crystal  space group  method  heat of formation [eV per atom]
Rb2TaNbO6  I4mm  PBE  -2.5